First-principles data

r2SCAN gives a neutral missing Zr atom (v$_\text{Zr}$) (site 1 of 3) in Zr$_5$S$_8$ (zirconium sulfide) (space group C2/m) (26-atom host supercell, Zr-rich regime) a formation energy E$_f$ of 2.30 eV.
HSE06 predicts that the neutral O interstitial (O$_\text{i}$) in Ti$_2$PtPd intermetallic (space group Cmmm) (32-atom simulation cell, with respect to the elemental phases) (remark: doubtful: it includes the strain energy of another functional's geometry) has a formation energy E$_f$ of -3.37 eV.
MACE-MPA-0 (machine-learned potential) predicts that a neutral Pt-on-Sc antisite defect (Pt$_\text{Sc}$) in ScPt$_3$Al$_2$ intermetallic (space group P6$_3$/mmc) (48-atom simulation cell, with respect to the elemental phases) has a formation energy E$_f$ of 2.66 eV.
MS2 gives a neutral missing O atom (v$_\text{O}$) in YSiO (space group R$\bar{3}$m) (24-atom simulation cell, with respect to the elemental phases) (remark: doubtful: it includes the strain energy of another functional's geometry) a formation energy E$_f$ of 6.35 eV.
MACE-MPA-0 (machine-learned potential) gives the neutral C interstitial (C$_\text{i}$) in Ag$_5$Pb$_2$O$_6$ (silver lead oxide) (space group P$\bar{3}$1m) (26-atom simulation cell, with respect to the elemental phases) a formation energy E$_f$ of 0.77 eV.
HSE06 predicts that a neutral missing Pd atom (v$_\text{Pd}$) in K$_3$PdH$_5$ (potassium palladium hydride) (space group P4/mbm) (36-atom simulation cell, with respect to the elemental phases) has a formation energy E$_f$ of 3.88 eV.
vdW-DF-cx predicts that a neutral missing Au atom (v$_\text{Au}$) in SrAuZn$_2$Sn intermetallic (space group I4mm) (25-atom simulation cell, with respect to the elemental phases) (remark: doubtful: it includes the strain energy of another functional's geometry) has a formation energy E$_f$ of 1.34 eV.
MACE-MPA-0 (machine-learned potential) gives a neutral Br-on-Cl antisite in SnClBr (space group Pnma) (24-atom cell, from the pure elements) (remark: doubtful: it includes the strain energy of another functional's geometry) a formation energy E$_f$ of 0.43 eV.
HSE06 predicts that a neutral S interstitial in CaSO4 (space group P6422) (54-atom cell, from the pure elements) has a formation energy E$_f$ of 3.18 eV.
PBEsol predicts that the neutral Xe interstitial (Xe$_\text{i}$) in Hf$_3$Cu$_2$Zn$_3$ intermetallic (space group P$\bar{6}$2m) (24-atom simulation cell, with respect to the elemental phases) has a formation energy E$_f$ of 5.26 eV.
LDA gives a neutral Te-on-Zn antisite (site 1 of 3) in Cd3Zn3S4Te2 (space group Cm) (36-atom cell, from the pure elements) (remark: doubtful: it includes the strain energy of another functional's geometry) a formation energy E$_f$ of 2.14 eV.
MS-PBEl predicts that a neutral Mg-on-Zr antisite defect (Mg$_\text{Zr}$) in MgZrPdAg intermetallic (space group F$\bar{4}$3m) (32-atom simulation cell, with respect to the elemental phases) (remark: doubtful: it includes the strain energy of another functional's geometry) has a formation energy E$_f$ of 0.05 eV.
OFR2 predicts that a neutral Se interstitial (Se$_\text{i}$) in CuAsSe$_2$ (space group Pnma) (32-atom simulation cell, with respect to the elemental phases) (remark: doubtful: it includes the strain energy of another functional's geometry) has a formation energy E$_f$ of 0.88 eV.
BEEF-vdW gives the neutral H interstitial (H$_\text{i}$) in YIr$_3$ intermetallic (space group C2/m) (36-atom host supercell, Y-rich regime) (remark: doubtful: it includes the strain energy of another functional's geometry) a formation energy E$_f$ of 0.69 eV.
PBEsol predicts that a neutral missing Zr atom (v$_\text{Zr}$) (site 2 of 2) in Zr$_2$TaC$_2$ (zirconium tantalum carbide) (space group C2/c) (30-atom simulation cell, with respect to the elemental phases) has a formation energy E$_f$ of 5.69 eV.
r2SCAN gives a neutral Si interstitial (Si$_\text{i}$) in TaSi$_2$C$_3$ (space group Cm) (36-atom simulation cell, with respect to the elemental phases) a formation energy E$_f$ of 2.55 eV.
PBEsol predicts that a neutral missing Zn atom (v$_\text{Zn}$) (site 1 of 2) in SnZnO$_2$ (tin zinc oxide) (space group P$\bar{1}$) (32-atom simulation cell, with respect to the elemental phases) has a formation energy E$_f$ of 2.03 eV.
SevenNet-l3i5 (machine-learned potential) gives a neutral missing Pd atom (v$_\text{Pd}$) (site 2 of 3) in La$_2$Pd$_4$InGe$_3$ (lanthanum palladium indium germanide) (space group P$\bar{4}$m2) (30-atom simulation cell, with respect to the elemental phases) a formation energy E$_f$ of 1.52 eV.
SevenNet-0 (machine-learned potential) predicts that a neutral missing C atom (Va$_\text{C}$) (site 1 of 6) in VSiC$_2$ (space group P3m1) (48-atom simulation cell, with respect to the elemental phases) has a formation energy E$_f$ of 1.30 eV.
PBEsol predicts that a neutral missing Ga atom (v$_\text{Ga}$) (site 2 of 2) in ordered In$_{0.4}$Ga$_{0.6}$P (space group I$\bar{4}$m2) (30-atom simulation cell, with respect to the elemental phases) (remark: doubtful) has a formation energy E$_f$ of 4.48 eV.
HSE06 gives a neutral Sr vacancy (12-fold site) in Sr6ZnIn (space group C2/m) (32-atom cell, from the pure elements) (remark: doubtful: it includes the strain energy of another functional's geometry) a formation energy E$_f$ of 0.98 eV.
PBEsol gives a neutral missing Ti atom (v$_\text{Ti}$) (15-fold site) in Ti$_{10}$PtSb$_5$ (titanium platinum antimonide) (space group I422) (32-atom simulation cell, with respect to the elemental phases) a formation energy E$_f$ of 1.97 eV.
r2SCAN gives a neutral missing Hf atom (v$_\text{Hf}$) (site 1 of 4) in Hf$_6$Zr$_2$CN$_7$ (space group Pmmm) (32-atom simulation cell, with respect to the elemental phases) (remark: doubtful) a formation energy E$_f$ of 2.14 eV.
PBEsol gives a neutral missing S atom (v$_\text{S}$) (site 8 of 8) in ordered Mg$_{0.25}$Zn$_{0.75}$S (space group P3m1) (48-atom simulation cell, with respect to the elemental phases) a formation energy E$_f$ of 3.78 eV.
r2SCAN predicts that a neutral O interstitial (O$_\text{i}$) in Ca$_3$Cu$_2$O$_5$ (calcium copper oxide) (space group Immm) (50-atom simulation cell, with respect to the elemental phases) has a formation energy E$_f$ of 0.41 eV.
vdW-DF-cx gives a neutral Sr interstitial (Sr$_\text{i}$) in SrNi$_2$Ge (strontium nickel germanide) (space group P6$_3$/mmc) (32-atom simulation cell, with respect to the elemental phases) (remark: doubtful: it includes the strain energy of another functional's geometry) a formation energy E$_f$ of 2.56 eV.
PBEsol+D3 gives a neutral Se interstitial (Se$_\text{i}$) in SbSe (space group C2/m) (36-atom host supercell, Sb-rich regime) (remark: doubtful: it includes the strain energy of another functional's geometry) a formation energy E$_f$ of 0.20 eV.
PBEsol predicts that a neutral missing In atom (v$_\text{In}$) in ordered In$_{0.5}$Ga$_{1.5}$NAs (space group P3m1) (32-atom simulation cell, with respect to the elemental phases) (remark: doubtful) has a formation energy E$_f$ of -1.50 eV.
r2SCAN predicts that a neutral missing Fe atom (v$_\text{Fe}$) (12-fold site) in ScW$_2$Fe$_9$ intermetallic (space group R$\bar{3}$m) (36-atom simulation cell, with respect to the elemental phases) (remark: doubtful) has a formation energy E$_f$ of 2.29 eV.
BEEF-vdW predicts that a neutral missing Sr atom (v$_\text{Sr}$) (20-fold site) in SrPd$_2$Zn intermetallic (space group C2/m) (36-atom simulation cell, with respect to the elemental phases) (remark: doubtful: it includes the strain energy of another functional's geometry) has a formation energy E$_f$ of 1.51 eV.
PBEsol predicts that a neutral Mn-on-Ni antisite defect (Mn$_\text{Ni}$) in Ca$_3$MnNiO$_6$ (calcium manganese nickel oxide) (space group R$\bar{3}$c) (44-atom simulation cell, with respect to the elemental phases) (remark: not the ground state) has a formation energy E$_f$ of -1.30 eV.
HSE06 predicts that a neutral missing Ni atom (v$_\text{Ni}$) (site 1 of 5) in ordered Ni$_2$Ge$_{0.75}$Si$_{0.25}$ (space group Imm2) (36-atom simulation cell, with respect to the elemental phases) (remark: doubtful: it includes the strain energy of another functional's geometry) has a formation energy E$_f$ of 0.21 eV.